Simulation summary

The etch step (*Si)2(*SiF)SiF + Br(g) → (*Si)2SiBrF + *SiF• (Br• breaking the Si-Si dimer bond) on F-terminated Si(100)-(2×1), one F per dimer atom (lateral cell area of 1.18 nm²) was studied in HSE06-D3(BJ)//r²SCAN+rVV10 (remark: not checked against measurements; without the halogen atom's spin-orbit coupling), where its reaction energy from the separated reactants to the product equals -1.70 eV.
The reaction Al-O + H2 → Al-H + H-O of one molecule with one Al-O bond in HfAl2O5 glass (one site chosen for a low-lying TS, d(Al–O) = 1.66 Å, ∠Al–O–Al = 139°, 4 O on the attacked Al, 2 Al on the leaving O) was studied in PBE0-D3(BJ) on r²SCAN+rVV10 geometries (remark: the same calculation in r2SCAN+rVV10 missed its lab check on reaction energies; a learned potential made the glass; other bonds change too; the search is unsure in glasses with a metal; the attacked bond doesn't fully break), where its ΔE_rxn (vs. free molecule + empty glass, negative = favourable) equals 0.81 eV.
the reaction Al(dmap)I* → AlI* + dmap* on Al-terminated Ni2Al3(10-11) (dmap: 1-dimethylamino-2-propoxide) was studied in r²SCAN+rVV10//rev-vdW-DF2 (remark: this method puts whole depositions too far uphill), where its ΔE_rxn (species adsorbed separately) equals 0.03 eV.
the reaction Ni(acac)2* → Ni(CH3C(O)CHC(CH2)O)(acac)* + H* on Ni/Si-terminated NiSi(010) (axes b < a < c) (acac: acetylacetonate) was studied in r²SCAN+rVV10//rev-vdW-DF2 (remark: this method puts whole depositions too far uphill), where its ΔE_rxn (species adsorbed separately) equals -0.70 eV.
N2O* → N2* + O* on Ru(0001) with 0.6 p-cymene molecules per nm² preadsorbed (1.59 nm² cell, cymene: p-cymene) was studied in optB88-vdW//rev-vdW-DF2 (remark: not checked against measurements), where its ΔE_rxn (species adsorbed separately) equals -2.95 eV.
Within optB88-vdW//rev-vdW-DF2, the reaction Mo(N(CH3)2)2* → Mo(CH3NCH2)(N(CH3)2)* + H* on Si-terminated Mo5Si3(110) (remark: this method puts whole depositions too far uphill) is found to have a ΔE_rxn (species adsorbed separately) of -0.49 eV.
The reaction Si-O + H2S → Si-SH + H-O of one molecule with one Si-O bond in Si2N2O glass (one representative site, d(Si–O) = 1.64 Å, ∠Si–O–Si = 133°, attacked Si bound to 1 O + 3 N, leaving O to 2 Si) was studied in r²SCAN on r²SCAN+rVV10 geometries (remark: the same calculation in r2SCAN+rVV10 missed its lab check on reaction energies; a learned potential made the glass; the attacked bond doesn't fully break), where its ΔE_rxn (vs. free molecule + empty glass, negative = favourable) equals 2.84 eV.
Within r²SCAN on r²SCAN+rVV10 geometries, the reaction Si-CH3 + HBr → Si-Br + CH4 of one molecule with one Si-CH3 bond in organosilicate glass (SiCOH) with one methyl group to each Si (modelled as Si22C22O33H66) (at one 1.85 Å bond picked for a low transition state, with the attacked Si bonded to 2 O and 2 C, and the leaving C to 3 H and 1 Si at angles of 111°, 111° and 113° to the bond) (remark: the same calculation in r2SCAN+rVV10 missed its lab check on reaction energies; the glass is a bond-switching model) is found to have a final-state energy relative to the free reactant molecule and pristine glass (by-product in the gas phase, negative if exoergic) of -1.09 eV.
Within r²SCAN+rVV10//rev-vdW-DF2, C2H2(ads) → CHC(ads) + H(ads) on the Ir(100) surface (remark: not checked against measurements) is found to have a ΔE_rxn (species adsorbed separately) of 0.11 eV.
The reaction GeH2* → Ge* + H2(g) (elimination from an adsorbed fragment; the group's H leaves with one of its own H atoms) bridging the two atoms of one dimer (Ge and Ge) on otherwise H-covered Ge(001)-2×1 (2.56 nm² cell) was studied in rev-vdW-DF2//r²SCAN+rVV10 (remark: not checked against measurements; the surface rearranged as it relaxed), where its overall reaction energy, products separated equals 0.32 eV, its reaction energy with products still adsorbed equals 0.29 eV and its desorption energy of the gas-phase product equals 0.04 eV.
the reaction Ti(CH3)2Cp2* → Ti(cyclo[CCHCHCHCH])(CH3)2(Cp)* + H* on Si/Ti-terminated Ti5Si3(0001) was studied in r²SCAN+rVV10//rev-vdW-DF2 (remark: this method puts whole depositions too far uphill; run without spin, with rev-vdW-DF2's change with spin added; the program warned about an electronic state; an adsorbate's ring lies on the surface, and has nearly left its metal), where its ΔE_rxn (species adsorbed separately) equals -1.55 eV.
the surface step Si2H6* + I* → SiH3SiH2* + HI* on the Si-terminated Mo3Si(110) surface carrying 5.9 preadsorbed I per nm² (simulation cell of 1.35 nm² in the surface plane) was studied in rev-vdW-DF2 (remark: not checked against measurements; it may split as it lands), where its ΔE_rxn (species adsorbed separately) equals 0.12 eV.
The etch step *OH + *OH → *O + H2O(g) (H2O forming from OH and a neighbouring OH; once the site has reacted with 2 HCl) on TiO2 (rutile, P4₂/mnm, clean (110) surface) (lateral cell area of 1.15 nm²) was studied in r²SCAN+rVV10 (remark: not checked against measurements; other bonds change too; sensitive to the slab's thickness; the initial surface may have a lower form), where its ΔE to separated products, best site found equals 1.58 eV.
dissociation of adsorbed CH3NH into CH2NH* and H* on Al-terminated ZrAl3(110) (D0₂₃ structure) was studied in r²SCAN+rVV10//rev-vdW-DF2 (remark: not checked against measurements), where its ΔE_rxn (species adsorbed separately) equals 1.03 eV.
the reaction Ni(CH3C(CH2)CH3)Cl* → NiCl* + CH3C(CH2)CH3* on Al-terminated NiAl(100) was studied in rev-vdW-DF2 (remark: this method puts whole depositions too far uphill; a bond is so stretched that an adsorbate may be little more than its pieces), where its ΔE_rxn (species adsorbed separately) equals -0.22 eV.
The etch step (*O)3Si(OH) + HF(g) + NH3(g) → (*O)2SiF(OH) + *OH + NH3(g) (HF breaking the Si-O back bond, with NH3 as the proton's relay) on amorphous SiO2 with an OH coverage of 4.1 nm⁻² (Si site, starting Si-O bonds (Å): 1.59, 1.61, 1.64, 1.65, cell 1.45 nm²) was studied in r²SCAN+rVV10 (remark: not checked against measurements; one patch of a glass that a learned potential made; one site of one small amorphous model; the surface is metastable, as it has a lower form), where its energy of reaction between the separated reactants and the separated products equals -1.33 eV, its E_rxn at the best site found, isolated reactants to isolated products equals -1.44 eV, its reaction energy to the adsorbed products, referenced to the separated reactants, excluding desorption equals -2.22 eV and its desorption energy of the volatile product equals 0.88 eV.
Within optB88-vdW//rev-vdW-DF2, decomposition of adsorbed CHCHCCHCHCHCC to adsorbed CHCCHCHCHCC and adsorbed CH on the Rh(100) surface (remark: not checked against measurements) is found to have a ΔE_rxn (species adsorbed separately) of -0.42 eV.
SiH2(CH3)2(ads) → SiH(CH3)2(ads) + H(ads) on the W(110) surface was studied in r²SCAN+rVV10//rev-vdW-DF2 (remark: not checked against measurements), where its ΔE_rxn (species adsorbed separately) equals -0.28 eV.
Within optB88-vdW//rev-vdW-DF2, the elementary step *Ti(CH3)Cl3 → *Ti(CH3)Cl2 + *Cl on the Si/Ti-terminated (131) facet of TiSi2 (C54 structure, a < b < c) (remark: this method puts whole depositions too far uphill) is found to have a ΔE_rxn (species adsorbed separately) of -0.95 eV.
Within rev-vdW-DF2, the reaction SiH3Cl* → SiH2Cl* + H* on Si-terminated NbSi2(10-12) precovered with 7.8 CH3O per nm² (1.53 nm² cell) (remark: not checked against measurements; the surface itself rearranges; an adsorbed state may be short-lived; it may split as it lands) is found to have a ΔE_rxn (species adsorbed separately) of 0.01 eV.
The reaction Si-Si + H2 → Si-H + H-Si of one molecule with one Si-Si bond in Si-rich a-SiN:H with 13 at.% H (Si52N56H16 model) (one typical scissile bond of 2.43 Å, first coordination shell of the attacked Si: 1 H, 2 N, 1 Si, of the leaving Si: 3 N, 1 Si at 91°, 98° and 145° from the bond) was studied in rev-vdW-DF2 on r²SCAN+rVV10 geometries (remark: the same calculation in r2SCAN+rVV10 missed its lab check on reaction energies; the glass is a bond-switching model), where its ΔE_rxn (vs. free molecule + empty glass, negative = favourable) equals 0.27 eV.
Within rev-vdW-DF2 on r²SCAN+rVV10 geometries, the reaction Al-O + HF → Al-F + H-O of one molecule with one Al-O bond in amorphous MgAl2O4 (lowest found in a search over such bonds) (remark: the same calculation in r2SCAN+rVV10 missed its lab check on reaction energies; a learned potential made the glass; the search is unsure in glasses with a metal; the attacked bond doesn't fully break; includes a lasting rearrangement of the glass) is found to have a ΔE_rxn (vs. free molecule + empty glass, negative = favourable) of -1.87 eV.
The reaction Si-O + H2 → Si-H + H-O of one molecule with one Si-O bond in SiOₓ glass (x = 1.75, simulated as Si40O70) (at a typical bond of length 1.63 Å, where the Si under attack has 3 O and 1 Si neighbors and the departing O has 2 Si, at 144° to the bond) was studied in PBE0-D3(BJ) on r²SCAN+rVV10 geometries (remark: the same calculation in r2SCAN+rVV10 missed its lab check on reaction energies; the glass is a bond-switching model), where its ΔE_rxn (vs. free molecule + empty glass, negative = favourable) equals 1.52 eV.
Within r²SCAN+rVV10//rev-vdW-DF2, the reaction TaCp(NH)(CO)* → TaCp(NH)* + CO* on N-terminated ε-TaN(10-11) (remark: this method puts whole depositions too far uphill) is found to have a ΔE_rxn (species adsorbed separately) of 0.53 eV.